First-principles data

DFT-r2SCAN predicts that Ti2O3F2 (space group Cmmm) has a density of 3.39 g/cm³, an energy above competing phases of 18 meV/atom and a cohesive energy of 6.25 eV/atom.